compound; space group; case; functional; remark; result
bond cleavage in gaseous MoO₂I₂⁻ yielding MoO₂I⁻ and a neutral I atom; -; -; ωB97M-V//ωB97X-D3(BJ); "not checked against measurements; unsure, as CCSD(T) disagrees"; E_diss at 0 K 2.94 eV
splitting by F⁻, with water as the solvent, of the Hf–N bond in the Hf(OH)₃-NH₂ cluster used to model the oxidised surface of a nitride of hafnium; -; explicit solvation by 3 further H2O, 1 mol dm⁻³ etchant, mechanism in which the metal first coordinates the new ligand; r2SCAN-D4/SMD//B3LYP-D4; "this method missed its lab check; the metal has fewer neighbors than in many solids, so may react far more easily than its film; the metal may hold too few waters; ωB97M-V's barriers on metals are below measured ones"; "ΔG‡(25 °C, largest rise from reactants or any earlier minimum) 40.7 kJ/mol; log10 of the pseudo-first-order Eyring rate constant per bond in s⁻¹ at 25 °C and 1 mol/L etchant 5.7"
gaseous MoO(SiF3)F3; -; -; ωB97X-D3(BJ); -; μ 1.02 D
the reaction CH2C(O)CHCHCHCH* + O* → CH2C(O)CHCCHCH* + OH* on Rh(111); -; -; harmonic transition-state theory on r2SCAN+rVV10//rev-vdW-DF2; "the same calculation in rev-vdW-DF2 missed its lab check on barriers; the slab's lower magnetic state isn't used"; "200 °C forward rate constant per site at unit coverages, log10(k/s⁻¹) -1.5; 300 °C forward rate constant per site at unit coverages, log10(k/s⁻¹) 1.2; 400 °C forward rate constant per site at unit coverages, log10(k/s⁻¹) 3.1; log10 of the reverse reaction rate per site in s⁻¹ at unit coverages and 300 °C 1.2"
Ir(CH3C(O)CC(CH3)O)(CO)2 adsorbed on Ir(111) precovered with 5.6 CO per nm²; -; supercell area of 1.61 nm²; rev-vdW-DF2; -; "nearest-neighbour distance from adsorbate Ir to surface Ir 2.60 Å; shortest interfacial C–Ir bond, adsorbate C to surface Ir 2.12 Å; shortest interfacial O–Ir bond, adsorbate O to surface Ir 2.08 Å; longest C–C bond in the adsorbed species 1.50 Å; Ir–O bond distance in the adsorbate 2.17 Å; longest carbon-oxygen bond length in the adsorbate 1.28 Å"
H₃O⁺-assisted hydrolysis of the Ge–N bond of Ge(OH)₃-NH₂ (a model cluster for the oxidized germanium nitride surface) in water; -; associative attack at 1 molar etchant, with 3 more water molecules included explicitly; ωB97M-V/C-PCM//B3LYP-D4; "this method missed its lab check; the change with temperature is unreliable"; "log10 of the pseudo-first-order Eyring rate constant per bond in s⁻¹ at 80 °C and 1 mol/L etchant 5.7; log10 of the pseudo-first-order Eyring rate constant per bond in s⁻¹ at 160 °C and 1 mol/L etchant 6.9"
initially clean wurtzite ZnO(101̄0) surface after adsorption of 1.5 HCl molecules per nm²; -; 1.34 nm² supercell; r2SCAN+rVV10; -; "mean QTAIM (Bader) atomic charge of added Cl bonded to 1 Zn -0.65 e; average Cl-Zn distance for added Cl with 1 bonded Zn neighbors 2.185 Å"
sinoite (Si₂ON₂); -; vanadium atom occupying a silicon lattice site; DD-RSH-CAM; -; "shortest V–O bond length, q = -2 1.92 Å; V dopant offset from the lattice site at q = -2 0.32 Å"
gaseous SiMe(SH); -; name: methyl(sulfanyl)silicon; B2GP-PLYP-D3(BJ)//ωB97X-D3(BJ); not checked against measurements; "IP_vert 8.54 eV; AIE 8.12 eV; vertical EA 0.28 eV; adiabatic electron affinity 0.52 eV; anion vertical electron detachment energy (VEDE) 0.62 eV"
perovskite SrHfO₃ with 1 Y_Hf and 1 Ta_Hf substitutions in 8 formula units; -; most stable of the configurations tested, unstressed P1̄ structure; DFT-PBEsol; not checked against measurements; calculated electronic band gap 3.3 eV
H loss from cyclic C(CH₂CH₃)(SiH₃)CHCHCHCH* to cyclic C(CH₂CH₃)(SiH₂)CHCHCHCH* and adsorbed H on Si-terminated NiSi₂(111); -; -; r2SCAN+rVV10//rev-vdW-DF2; not checked against measurements; ΔE of reaction with adsorbates at infinite separation -0.99 eV
atomic F adsorbed on dried amorphous SiO2, with strained, exposed Si and 1.4 free OH per nm²; -; 0.69/nm² coverage; rev-vdW-DF2//r2SCAN+rVV10; "the same calculation in r2SCAN+rVV10 missed its lab check; one small patch, and a learned potential made the glass; the surface is metastable, as it has a lower form"; "adsorbate binding energy E_b (more negative = stronger binding) -3.29 eV; adsorption energy referenced to half a gas-phase F₂ molecule -2.11 eV"
tetragonal P42/nmc HfO₂ with La substituting 3.12% of the cation sites and F substituting 1.56% of the anion sites; -; unstressed, disorder represented by a single Hf₃₁LaO₆₃F quasirandom cell; r2SCAN+rVV10; -; "effective CN of La 7.7; mean interatomic distance from La to its bonded neighbors 2.407 Å; effective CN of Hf 6.5; mean interatomic distance from Hf to its bonded neighbors 2.133 Å; effective CN of O 3.3; mean interatomic distance from O to its bonded neighbors 2.138 Å"
monoclinic ZrO2; P21/c; Mg on Zr's site next to interstitial H, in its lowest form at each charge; DD-r2SCAN; "the pair may not be bound; not checked against measurements"; "V_rel (q = -3, E_F = VBM) 8.7 Å^3; Ω_rel for q = -3 with E_F at the conduction-band minimum 7.8 Å^3; dΔE_f/dε for (001) in-plane biaxial strain (positive in tension), q = -3, ε_F = 0 at the VBM -146 meV/%; formation energy change per unit tensile strain under [100] uniaxial stress, q = -3, E_F at the valence band maximum -190 meV/%"
non-crystalline In–Ga–Zn oxide with [In]:[Ga]:[Zn] = 1:3:6; -; "O atom (bonded to 4 Zn; 2.83 Å from the defect) at an O vacancy holding two H (charge 0; as two H on metals; the missing O was bonded to 1 In, 1 Ga and 2 Zn; nearest metals Ga at 1.8 Å, Zn at 1.8 Å, Zn at 2.5 Å, In at 2.9 Å and Zn at 3.5 Å)"; HSE06 on r2SCAN geometries; "such values missed their lab check; a learned potential made the glass; includes a lasting rearrangement of the glass"; ¹⁷O quadrupole coupling constant (C_Q) 1.81 MHz
W₅Si₃; I4/mcm, #140; chlorine atom occupying a silicon lattice site, Si on Wyckoff site 8h; PBEsol + defect scattering theory; "not checked against measurements; spin-orbit coupling would change it"; Δρ_0,avg/c in the dilute limit 39.3 μΩ cm per at.%
the reaction CH2NH2* → CH2* + NH2* on Si-terminated TaSi2(10-12); -; -; r2SCAN+rVV10//rev-vdW-DF2; "not checked against measurements; the surface itself rearranges"; ΔE of reaction with adsorbates at infinite separation -0.86 eV
cuprite Cu₂O; -; gold atom occupying a copper lattice site, atoms exchanged with reservoirs of the pure elements; DFT-HSE06; not checked against measurements; "formation energy for E_F in the middle of the band gap 1.08 eV; favored charge state for the Fermi level at the gap center 0.00 e; formation energy E_f of the defect with charge 0 for a Fermi level at the top of the valence band 1.08 eV"
gas-phase dissociative ionization e⁻ + ZnCl(acac) → ZnCl + acac⁺ (rearranged) + 2 e⁻; -; acac: acetylacetonato; r2SCAN-D4//ωB97X-D3(BJ); not checked against measurements; thermochemical reaction threshold ΔE(0 K) 12.49 eV
amorphous SiN:H containing 20 at.% hydrogen (modeled as Si₄₄N₆₂H₂₆); -; one CH4 molecule, passing through one cell's bottleneck ring (9 Si, 9 N), centered 1.23 Å from the nearest glass atom before insertion, nearest contact H···H = 1.59 Å; rev-vdW-DF2 on r2SCAN+rVV10 geometries; "not checked against measurements; the glass is a bond-switching model"; "permeation barrier (highest point on the lowest-barrier path through the glass, relative to the free gas) 3.36 eV; diffusion barrier (highest point on the lowest-barrier path through the glass, relative to the lowest-energy site) 2.98 eV"
gaseous Cd(NMe2); -; -; PBE0-D3(BJ); -; "μ 1.20 D; HOMO level -5.45 eV; calculated frontier orbital energy gap 2.75 eV; ZPE 208.0 kJ/mol; standard-state entropy at 298 K 344 J/(mol K); harmonic ν̃ of the most intense IR band 2963 cm^-1"
surface reaction CH₂CO(ads) + O(ads) → CHCO(ads) + OH(ads) on Ni(111); -; -; r2SCAN+rVV10//rev-vdW-DF2; not checked against measurements; ΔE of reaction with adsorbates at infinite separation -0.36 eV
*CH₃CH₂CH₃ → *CH₃CHCH₃ + *H on the Ni/Si-terminated NiSi(111) facet; -; -; RPBE//rev-vdW-DF2; the reactant is unbound in this method, so this means little; forward barrier E_a,fwd, referenced to the adsorbed reactant 1.36 eV
LuCuSb₂; P4/nmm, #129; geometry optimized at the r²SCAN level; DFT-HSE06; -; "areal ballistic conductance for transport normal to the (001) plane 0.216 ×10¹⁵ S/m²; areal ballistic conductance for transport normal to the (100) plane 0.495 ×10¹⁵ S/m²; areal ballistic conductance for transport normal to the (110) plane 0.438 ×10¹⁵ S/m²; areal ballistic conductance for transport normal to the (101) plane 0.465 ×10¹⁵ S/m²; areal ballistic conductance for transport normal to the (111) plane 0.425 ×10¹⁵ S/m²"
the gas-phase reaction Cr(guan)3 → Cr(guan)2 + guan; -; guan: N,N'-diisopropyl-2-dimethylamidoguanidinato; ωB97M(2)//PBE0-D3(BJ); not checked against measurements; BDE_298 272.5 kJ/mol
amorphous oxide of In and Ga in the atomic ratio 1:1; -; "In atom (with a share of the trapped electrons; neighbours O at 2.16, 2.20, 2.24, 2.25 and 2.30 Å; nearest metal Ga at 2.95 Å; 3.12 Å from the defect) at an O vacancy holding one H (charge -1; as H on metal; the missing O was bonded to 1 In and 2 Ga; nearest metals Ga at 1.9 Å, Ga at 2.0 Å, In at 2.2 Å, In at 3.1 Å and Ga at 3.2 Å)"; LAK ΔSCF on r2SCAN geometries; "not checked against measurements; a learned potential made the glass; it may ionize in a larger cell; metals trap two of the electrons, and in HSE06 such forms are almost never as stable as charge +1; without the cell's charged background, about 0.2 eV higher per unit of positive charge"; In 3d binding energy relative to the average for indium in the defect-free film -0.35 eV
anatase (TiO₂); -; copper atom occupying a titanium lattice site, charge +2, spin 5/2, about Cs symmetry, nucleus: O with 1 Cu at 2.01 Å and 2 Ti at 2.08 to 2.16 Å, 2.01 Å from the atom with the most spin, mean of 2 alike; DFT-HSE06; a lower, rearranged state exists; "principal component of A(¹⁷O) with the smallest absolute value -3.57 MHz; ¹⁷O principal hyperfine coupling constant (middle by magnitude) 14.1 MHz; largest-magnitude principal value of the ¹⁷O hyperfine tensor -65.0 MHz; core spin-polarisation contribution to A_iso(¹⁷O) 27.4 MHz"
β-Si₃N₄(0001) slab functionalized with F (6.0 nm⁻²) and NH (6.0 nm⁻²), with HF subsequently adsorbed at 1.3 nm⁻²; -; 1.50 nm² supercell; HSE06//r2SCAN+rVV10; a rebuilt layer, which a real surface needn't reach; "HOMO level of the slab's upper half relative to vacuum -7.00 eV; LUMO level of the upper half of the slab relative to vacuum -1.00 eV"
zero-bias MIM junction of FE Hf₀.₅Zr₀.₅O₂(001) (Pca2_1) with W(110) on both sides; -; abrupt-interface single-domain slab with 8 cation planes, ordered cation arrangement, film lattice imposed in plane on bcc W, zero of polarization at cubic fluorite, 1/6 O inserted at the top interface per topmost cation, P toward the bottom electrode; r2SCAN+rVV10; not checked against measurements; out-of-plane polarization at the film center normalized to the bulk value 108 %
S replacing Co at the coincidence heterointerface of CoAl(110) and the Si-terminated (111) face of 3C-SiC; -; areal solute density 1/0.90 nm⁻², commensurate 8:11 surface cells, θ = 12.4°, ε(SiC) = 3.1%, -3.3%; RPBE; "the same calculation in r2SCAN missed its lab check; an idealized interface, with no sites tried inside the SiC; the host has moments that may be an artifact; the interface was relaxed in a higher electronic state; includes a transfer of charge that parted faces wouldn't have"; Rice-Wang embrittlement energy per solute atom, signed negative for embrittlers and positive for cohesion enhancers, solute ending up on the SiC fracture surface -2.01 eV
CdS; P6₃mc, #186; Sb replacing S at the I_2 fault, (0001) plane,, in the q = -1 charge state; DFT-r2SCAN; not checked against measurements; "dopant segregation energy at the site closest to the fault plane, taken from the side of the polar fault with the lower dopant energy, negative values meaning segregation is favored 0.003 eV; minimum segregation energy over sites near the planar fault, for the side of the polar fault on which the defect has the lower energy, negative if bound to the fault -0.012 eV"
a-Al₂O₃ (7.2 OH/nm²); -; Ti atom (bonded to 4 O, and to O of the surface) of intact adsorbed Ti(OMe)4, adsorption density 0.90 nm⁻²; r2SCAN on r2SCAN+rVV10 geometries; "one small patch, and a learned potential made the glass; the surface is metastable, as it has a lower form; less sure, as electrons probably drifted into a level that the hole pulls down"; "QTAIM charge of Ti in the presence of the core hole, including the hole's charge 2.01 e; number of electrons gained by the adsorbate on core-hole formation from Bader analysis, which overestimates the charge transfer 0.25"